First-principles data

LiGa3 (space group Cmmm), constrained to the ZnGa3 lattice by DFT (r2SCAN) => near-Fermi-level density of states (DOS, window half-width ≈ 0.2 eV) 0.317 states/eV per atom, mean Fermi velocity ⟨vF⟩ 12.29 10⁵ m/s
Sc2Pt2Al (space group Immm) by DFT (PBEsol) => near-Fermi-level density of states (DOS, window half-width ≈ 0.2 eV) 0.661 states/eV per atom, isotropic shear modulus μ (Hill approximation) 48.11 GPa, VRH-averaged elastic modulus E 129.6 GPa, ν_VRH 0.346, aggregate compressional wave velocity VP 4.662 km s⁻¹, vt (polycrystal) 2.260 km s⁻¹
NbTaGe (space group I4/mmm) by HSE12s => near-Fermi-level density of states (DOS, window half-width ≈ 0.2 eV) 0.441 states/eV per atom, isotropic shear modulus μ (Hill approximation) 63.80 GPa, VRH-averaged elastic modulus E 172.4 GPa, C11 226.3 GPa, C12 193.5 GPa, C13 129.5 GPa
ErAlSi2 (space group P-3m1) by DFT (PBEsol) => near-Fermi-level density of states (DOS, window half-width ≈ 0.2 eV) 1.833 states/eV per atom, spin polarization ratio near the Fermi energy -88.54 %, maximum local spin moment 2.493 μ_B
Co3Ga (space group Cmcm), spin-restricted by DFT (LDA) => near-Fermi-level density of states (DOS, window half-width ≈ 0.2 eV) 2.072 states/eV per atom, energy difference ΔE relative to the calculation started from ferromagnetic (FM) order 72.87 meV per Co atom
MnPtNiGa (space group F-43m), 12 GPa by DFT (LDA) => near-Fermi-level density of states (DOS, window half-width ≈ 0.2 eV) 0.627 states/eV per atom, mean Fermi velocity ⟨vF⟩ 4.394 10⁵ m/s, spin polarization ratio near the Fermi energy -28.49 %, maximum local spin moment 3.198 μ_B
NiAl4 (space group I4/m), +1.2% biaxial strain in the (001) plane by DFT (LDA) => near-Fermi-level density of states (DOS, window half-width ≈ 0.2 eV) 0.419 states/eV per atom
FeCo4Pt (space group P6/mmm) by DFT (LDA) => near-Fermi-level density of states (DOS, window half-width ≈ 0.2 eV) 0.855 states/eV per atom, spin polarization ratio near the Fermi energy -61.62 %, maximum local spin moment 2.587 μ_B
CoIrGe2 (space group P21) by DFT (PBEsol) => near-Fermi-level density of states (DOS, window half-width ≈ 0.2 eV) 0.373 states/eV per atom
AgZrNO (space group P4/mmm), at 2.5 GPa by DFT (PBEsol) => near-Fermi-level density of states (DOS, window half-width ≈ 0.2 eV) 0.223 states/eV per atom, mean Fermi velocity ⟨vF⟩ 6.444 10⁵ m/s
SnNS3 (space group R-3), -3.6% strain along the [11-20] axis, no transverse cell relaxation by rev-vdW-DF2 => near-Fermi-level density of states (DOS, window half-width ≈ 0.2 eV) 0.230 states/eV per atom, energy difference ΔE with respect to the unstrained lattice 4.685 meV per atom, longitudinal stress in uniaxial tension (+) or compression (−) -2.077 GPa
BaNiO3-type barium titanium selenide by DFT (PBEsol) (remark: doubtful) => near-Fermi-level density of states (DOS, window half-width ≈ 0.2 eV) 0.366 states/eV per atom
CuSnSb (space group I4mm) by r2SCAN+SOC => near-Fermi-level density of states (DOS, window half-width ≈ 0.2 eV) 0.404 states/eV per atom, mean Fermi velocity ⟨vF⟩ 8.840 10⁵ m/s
Mo5V3 (space group Cmmm), constrained to the Mo5Cr3 lattice by DFT (r2SCAN) => near-Fermi-level density of states (DOS, window half-width ≈ 0.2 eV) 0.464 states/eV per atom
InMoN2 (space group R-3m) by hybrid DFT (HSE06) => near-Fermi-level density of states (DOS, window half-width ≈ 0.2 eV) 0.401 states/eV per atom, mean Fermi velocity ⟨vF⟩ 5.530 10⁵ m/s
Ta2C3 (space group Cmcm) by DFT (PBEsol) => near-Fermi-level density of states (DOS, window half-width ≈ 0.2 eV) 0.317 states/eV per atom
HfNi2Al5 (space group I4/mmm), -4.5% biaxial (001) strain at constant perpendicular cell length by optB88-vdW => near-Fermi-level density of states (DOS, window half-width ≈ 0.2 eV) 0.260 states/eV per atom, energy difference ΔE with respect to the unstrained lattice 58.17 meV per atom, average of the two in-plane principal stresses (tension taken as positive) -16.08 GPa
BaFeRhO6 (space group P312), 3 GPa by BLYP (remark: doubtful) => near-Fermi-level density of states (DOS, window half-width ≈ 0.2 eV) 0.258 states/eV per atom, spin polarization ratio near the Fermi energy 48.35 %, maximum local spin moment 1.921 μ_B
TaMoN (space group P4/nmm), at 6 GPa by SCAN => near-Fermi-level density of states (DOS, window half-width ≈ 0.2 eV) 0.255 states/eV per atom
Au4AgGa (space group Cmmm), on the lattice of Au4CuGa by r2SCAN+rVV10 => near-Fermi-level density of states (DOS, window half-width ≈ 0.2 eV) 0.296 states/eV per atom
CuBi (space group Pmma) by rev-vdW-DF2 => near-Fermi-level density of states (DOS, window half-width ≈ 0.2 eV) 0.350 states/eV per atom
Pb2Se3 (space group R-3m), constrained to the Sn2Se3 lattice by r2SCAN+rVV10 => near-Fermi-level density of states (DOS, window half-width ≈ 0.2 eV) 0.473 states/eV per atom
PtCu3 (space group P4/nmm), (001) in-plane biaxial strain of -1.2% by DFT (r2SCAN) => near-Fermi-level density of states (DOS, window half-width ≈ 0.2 eV) 0.475 states/eV per atom, average of the two in-plane principal stresses (tension taken as positive) -1.423 GPa
D1a WNi4 by hybrid DFT (HSE06) => near-Fermi-level density of states (DOS, window half-width ≈ 0.2 eV) 0.517 states/eV per atom
W3C2 (space group Cmcm) by rev-vdW-DF2 => near-Fermi-level density of states (DOS, window half-width ≈ 0.2 eV) 0.327 states/eV per atom
Sc6FeSe2 (space group P-62m) by DFT (LDA) => near-Fermi-level density of states (DOS, window half-width ≈ 0.2 eV) 1.098 states/eV per atom
NiCu3O6 (space group Cmmm) by AM05 => near-Fermi-level density of states (DOS, window half-width ≈ 0.2 eV) 0.790 states/eV per atom, spin polarization ratio near the Fermi energy 2.24 %, maximum local spin moment 0.571 μ_B
UFe4Al (space group F-43m) by PBEsol+SOC (remark: doubtful) => near-Fermi-level density of states (DOS, window half-width ≈ 0.2 eV) 1.702 states/eV per atom, maximum local spin moment 1.415 μ_B, largest magnitude of the atomic orbital moment μL 0.711 μ_B
Co2ZrSi2 (space group I4/mmm), (100) in-plane biaxial strain of +1.5% by r2SCAN+rVV10 => near-Fermi-level density of states (DOS, window half-width ≈ 0.2 eV) 0.446 states/eV per atom
ZrRuCoGa (space group F-43m) by PBEsol+SOC => near-Fermi-level density of states (DOS, window half-width ≈ 0.2 eV) 0.152 states/eV per atom
indium bismuthide (space group P-6m2), +1% [0001] uniaxial strain by DFT (PBEsol) (remark: doubtful: the k-mesh, or the interpolation on it, may be too coarse) => near-Fermi-level density of states (DOS, window half-width ≈ 0.2 eV) 0.535 states/eV per atom
BaSrAu3Pb4As (space group Pmm2), on the lattice of BaSrAu3Al4As by r2SCAN+SOC (remark: doubtful) => near-Fermi-level density of states (DOS, window half-width ≈ 0.2 eV) 0.300 states/eV per atom